Calculated properties

1. C DB with three Si nearest neighbours near the interface of SiO2/4H-SiC, polar faces, 0.8 Å into the 4H-SiC from interface 2, the C face, (000-1), of 4H-SiC against SiO2, total charge 0, reaction: C-H → bare C + H on a nearby anion: r²SCAN + transition-state theory with a kT/h prefactor (remark: one path at one site in one model; the same calculation in HSE06 missed its lab check) base-10 logarithm of the zero-point-corrected forward rate in s⁻¹ at 125 °C -21.7, base-10 logarithm of the zero-point-corrected forward rate in s⁻¹ at 400 °C -7.3, log10 of the backward rate constant in s⁻¹, including ZPE correction, at 125 °C 7.5, log10 of the backward rate constant in s⁻¹, including ZPE correction, at 400 °C 10.0
2. Si40C44H60 model of a-SiC:H at 42 at% H, reaction Si-H + H2 → Si-H + H2 of one molecule with one Si-H bond, at the bond giving the lowest saddle point located: r²SCAN on r²SCAN+rVV10 geometries (remark: barely checked against measurements; the glass is a bond-switching model; probably about 0.2 eV too low, to judge by coupled cluster on molecules) activation energy relative to the molecule's lowest-energy state next to the bond 2.30 eV
3. reaction in water in which ethaneperoxoic acid oxidizes the germanium cluster model Ge(GeH3)2F-H at its Ge–H bond, 3 additional explicit water molecules, 1 M etchant, stepwise oxidation: LC-ωPBE-D3(BJ)/SMD//B3LYP-D4 (remark: this method missed its lab check; no saddle was found, so a constrained structure stands in for it) ΔG_TS1 relative to the sum of the isolated reactants (Ge–O bond making, T = 25 °C) 29.3 kJ/mol
4. an O vacancy near the interface of Si4O5N2 on Si(001), 2.8 Å into the amorphous Si4O5N2 from interface 1, at a site bonded to 2 Si: HSE06 (remark: one site in one model) net spin magnetic moment in charge state +2 0.00 Bohr magnetons, smallest Si-Si interatomic distance across the vacant site (charge state +2) 4.48 Å